Within DFT (LDA), Ba2SeTe (space group P4/mmm) is found to have an E_f of -2.0 eV/atom.
Within DFT-r2SCAN, RuMn (space group No. 166) (at the lattice parameters of NiMn) is found to have an electronic density of states near the Fermi level (within about 0.2 eV) of 1.481 states/eV per atom and a mean Fermi speed of 3.377 10⁵ m/s.
RhPSe (space group P213) was studied in DFT-r2SCAN, where its mean atomic volume equals 16 Å^3/atom.
Ni2Ga2Sn (space group P-3m1) was studied in r²SCAN+SOC, where its electronic density of states near the Fermi level (within about 0.2 eV) equals 0.237 states/eV per atom.
Within DFT-PBEsol, NiTe2 (space group No. 58) is found to have a lowest zone-center optical phonon frequency (negative if imaginary) of 62.24 cm⁻¹.
Pt3Al (space group Pm-3m) (-0.75% uniaxial strain along [111]) was studied in DFT-r2SCAN, where its electronic density of states near the Fermi level (within about 0.2 eV) equals 0.647 states/eV per atom, its mean Fermi speed equals 4.029 10⁵ m/s, its strain energy equals 0.820 meV/atom and its uniaxial stress (tension positive) equals -2.406 GPa.
Within optB88-vdW, LaPdZn2Si (space group I4mm) is found to have a mean atomic volume of 20 Å^3/atom.
Within DFT-r2SCAN, CsLiCdO2 (space group C2/m) is found to have a lowest zone-center optical phonon frequency (negative if imaginary) of 42.34 cm⁻¹, a mean clamped-ion dielectric constant of 3.766 and a directionally averaged long-wavelength refractive index of 1.941.